Calculated properties

(1 1 4) ordered Ta0.5Nb0.5 surface (P4/nmm, #129); DFT-r2SCAN; surface energy γ: 2.72 J/m²
(20-25) Sc15VRu8OsPt7 surface (R3m, #160); DFT-PBEsol; surface energy γ: 2.10 J/m²
(1 1 0) CoAlSi surface (F-43m, #216), NSP calculation; DFT-r2SCAN; surface energy γ: 1.77 J/m²
Mg4Zn2As2Te3 (R-3m), (10-17) surface; r2SCAN+rVV10; surface energy γ: 0.62 J/m²
(0 0 1) La2NTe surface (P4/nmm, #129); DFT-r2SCAN; surface energy γ: 0.33 J/m²
(0 2 1) Ca5Al2 surface (Ibam, #72); DFT-r2SCAN; surface energy γ: 0.61 J/m²
(0 0 1) ordered BaPtCd0.5Zn0.5 surface (P-4m2, #115); DFT-r2SCAN; surface energy γ: 0.31 J/m²
(1 0 0) cubic CsLiMoO4 surface; r2SCAN+rVV10; surface energy γ: 0.42 J/m²
(1 0 1) chalcopyrite BeSnAs2 surface; DFT-r2SCAN; surface energy γ: 0.83 J/m²
(0 0 1) Sc2TaNb20S40 surface (P-1, #2); DFT (LDA); surface energy γ: 0.59 J/m²
(2 0 1) CuBeO2 surface (P42/mmc, #131); r2SCAN+U; surface energy γ: 1.45 J/m²
CaPt3Ti4O12 (Im-3), (321) surface; DFT-r2SCAN (remark: may be polar); surface energy γ: 1.20 J/m²
GaAlTeO6 (P42nm), (110) surface; DFT-r2SCAN; surface energy γ: 1.43 J/m²
(10-11) Zr3Si2C2 surface (P-3m1, #164); DFT-PBEsol; surface energy γ: 1.72 J/m²
(0 1 0) LiAl2TaW2N6 surface (Cmc21, #36); DFT-r2SCAN; surface energy γ: 2.30 J/m²
(1 1 1) Mg4Rh7As6 surface (Im-3m, #229); DFT-r2SCAN; surface energy γ: 1.15 J/m²
(1 1 0) Cu2Nb7TcO20F surface (Cm, #8); DFT-r2SCAN; surface energy γ: 1.08 J/m²
(0 0 1) Ca10As2S7 surface (Cmc21, #36); DFT-r2SCAN (remark: may be polar); surface energy γ: 0.74 J/m²
(3 1 0) Mn3GeC surface (Pm-3m, #221); DFT-r2SCAN; surface energy γ: 1.53 J/m²
BaGa2Se4 (Cccm), (023) surface; DFT-r2SCAN (remark: may be polar); surface energy γ: 0.41 J/m²
(1 1 0) Ni(NO3)2 surface (C2/c, #15); r2SCAN+U+rVV10; surface energy γ: 0.21 J/m²
Cu2ZnSnS4 (I-4), (213) surface; DFT-r2SCAN (remark: may be polar); surface energy γ: 0.55 J/m²
(1 0 1) MoAs2S surface (P-1, #2); DFT-r2SCAN; surface energy γ: 0.49 J/m²
(1 1 4) La2Bi surface (I4/mmm, #139); r2SCAN+rVV10; surface energy γ: 0.95 J/m²